Na4LiSbO5 (space group Cm) by HSE → average distance d_avg from Li to the 4 nearest atoms 2.155 Å, average distance d_avg from Na to the 4 nearest atoms 2.284 Å
LiAgAl2Sn2Se8 (space group Imm2) by r²SCAN → average distance d_avg from Li to the 4 nearest atoms 2.539 Å
LiCuZnHfS4 (space group P222) by GGA-PBEsol → average distance d_avg from Li to the 4 nearest atoms 2.372 Å